Task: estimate the r2SCAN-D4//ωB97X-D3(BJ) result for the gas-phase reaction Mo(MeCp)(CO)(NO) + C6H5OH → MoH(OC6H5)(MeCp)(CO)(NO) (second reactant: a molecular model of a phenolic hydroxyl; surface modeled: an oxidised carbon mask, or a resist) (remark: not checked against measurements).
Answer: activation enthalpy at 298 K (from separated reactants, singlet path) -41.9 kJ/mol

Q: What does PW6B95-D3(BJ)//ωB97X-D3(BJ) give for the gas-phase reaction TiCl3I + HI → TiCl2I2 + HCl (remark: the same calculation in ωB97M-V missed its lab check on activation energies)?
A: The activation enthalpy at 298 K (from separated reactants, singlet path) is 56.5 kJ/mol.

Task: estimate the PBE0-D3(BJ)//ωB97X-D3(BJ) result for the gas-phase ligand exchange Cu(iPr-amd) + SiH2Cl2 → CuH + SiHCl2N(C(CH3)(NCH(CH3)2))(CH(CH3)2) (iPr-amd: N,N'-diisopropylacetamidinate) (remark: not checked against measurements).
Answer: activation enthalpy at 298 K (from separated reactants, singlet path) -17.9 kJ/mol

Task: estimate the PBE0-D3(BJ)//ωB97X-D3(BJ) result for the gas-phase ligand exchange MoHCp(CO)3 + Zn(C2H5)2 → Mo(C2H5)Cp(CO)3 + ZnH(C2H5) (remark: not checked against measurements; a lower saddle may exist).
Answer: activation enthalpy at 298 K (from separated reactants, singlet path) 180.9 kJ/mol

Task: estimate the PW6B95-D3(BJ)//ωB97X-D3(BJ) result for the gas-phase oxidative addition Mo(EtCp)2 + CH3OH → MoH(CH3O)(EtCp)2 (remark: the same calculation in ωB97M-V missed its lab check on activation energies).
Answer: activation enthalpy at 298 K (from separated reactants, triplet path) 120.0 kJ/mol

Q: What does PBE0-D3(BJ)//ωB97X-D3(BJ) give for the gas-phase reaction MoH2Cp2 + Si(NH2)4 → MoH(NHSi(NH2)3)Cp2 + H2 (second reactant: a molecular model of an amino group; surface modeled: silicon nitride) (remark: not checked against measurements)?
A: The activation enthalpy at 298 K (from separated reactants, singlet path) is 273.2 kJ/mol.

Q: What does r2SCAN-D4//ωB97X-D3(BJ) give for the gas-phase reaction CrO2Cl2 + H2O2 → CrO2(OOH)Cl + HCl (remark: the same calculation in ωB97M-V missed its lab check on activation energies)?
A: The activation enthalpy at 298 K (from separated reactants, singlet path) is 46.3 kJ/mol.

Q: What does r2SCAN-D4//ωB97X-D3(BJ) give for the gas-phase ligand-exchange reaction MoF5 + SiH2I2 → MoF4I + SiH2FI (remark: not checked against measurements)?
A: The activation enthalpy at 298 K (from separated reactants, doublet path) is 5.3 kJ/mol.

Task: estimate the r2SCAN-D4//ωB97X-D3(BJ) result for the gas-phase ligand exchange TaH3Cp2 + SiH2Cl2 → TaH2Cp2Cl + SiH3Cl (remark: not checked against measurements; part of the path wasn't followed, so the barrier may be higher).
Answer: activation enthalpy at 298 K (from separated reactants, singlet path) 80.3 kJ/mol

Task: estimate the PW6B95-D3(BJ)//ωB97X-D3(BJ) result for the gas-phase reaction WOCl2I2 + HI → WOClI3 + HCl (remark: the same calculation in ωB97M-V missed its lab check on activation energies).
Answer: activation enthalpy at 298 K (from separated reactants, singlet path) 37.8 kJ/mol

Q: What does PBE0-D3(BJ)//ωB97X-D3(BJ) give for the gas-phase reaction SiBr4 + PH3 → PH2SiBr3 + HBr (remark: the same calculation in ωB97M-V missed its lab check on activation energies)?
A: The activation enthalpy at 298 K (from separated reactants, singlet path) is 122.8 kJ/mol.

Task: estimate the PBE0-D3(BJ)//ωB97X-D3(BJ) result for Ga(C2H5)3 + NH2 → Ga(CH3CH)(C2H5)2 + NH3 (abstraction, gas phase) (remark: the same calculation in ωB97M-V missed its lab check on activation energies).
Answer: activation enthalpy at 298 K (from separated reactants, doublet path) -28.0 kJ/mol

Task: estimate the r2SCAN-D4//ωB97X-D3(BJ) result for the gas-phase reaction Ti(CH3)Cl3 + H2O2 → Ti(CH3)(OOH)Cl2 + HCl (remark: the same calculation in ωB97M-V missed its lab check on activation energies).
Answer: activation enthalpy at 298 K (from separated reactants, singlet path) 3.5 kJ/mol

Task: estimate the CCSD(T)//ωB97X-D3(BJ) result for Sn(CH3)4 + NH2 → Sn(CH2)(CH3)3 + NH3 (abstraction, gas phase) (remark: the same calculation in ωB97M-V missed its lab check on activation energies; its basis overbinds saddles with such heavy atoms, so the barrier is probably too low).
Answer: activation enthalpy at 298 K (from separated reactants, doublet path) 34.7 kJ/mol

Task: estimate the ωB97M-V//ωB97X-D3(BJ) result for the gas-phase silylation Sc(Me-amd)3 + SiH4 → Sc(Me-amd)2(SiH3) + HMe-amd (HMe-amd: N,N'-dimethylacetamidine, Me-amd: N,N'-dimethylacetamidinate) (remark: not checked against measurements; the saddle lies below the separated products).
Answer: activation enthalpy at 298 K (from separated reactants, singlet path) 101.7 kJ/mol